1. Hf4BiAsP2 (#187): r2SCAN unscreened free-electron (Drude) plasma energy 2.47 eV, lowest principal unscreened plasma frequency 1.84 eV, lowest-energy plasmon 19.08 eV, αs (opaque sample) 47 %, visible transmittance T_vis at a film thickness of 10 nm 27 %, spectral width of the hyperbolic regime 0.00 eV
2. K2AgPdF6 (Fm-3m): r2SCAN unscreened free-electron (Drude) plasma energy 2.03 eV, lowest-energy plasmon 1.33 eV, width of the transparency window above the plasmon 0.00 eV, αs (opaque sample) 71 %, visible transmittance T_vis at a film thickness of 10 nm 63 %, average interband ε₂ between 800 and 2500 nm 2.0
3. CaYPd8B2 (calcium yttrium palladium boride) (#191): r2SCAN unscreened free-electron (Drude) plasma energy 4.11 eV, lowest principal unscreened plasma frequency 3.30 eV, −ε1/ε2 at 633 nm 0.36, αs (opaque sample) 39 %, visible transmittance T_vis at a film thickness of 10 nm 26 %, spectral width of the hyperbolic regime 0.00 eV
4. AgCu2AlSe4 (silver copper aluminum selenide) (#121): r2SCAN unscreened free-electron (Drude) plasma energy 2.84 eV, lowest principal unscreened plasma frequency 2.72 eV, lowest-energy plasmon 1.93 eV, width of the transparency window above the plasmon 1.43 eV, αs (opaque sample) 54 %, visible transmittance T_vis at a film thickness of 10 nm 92 %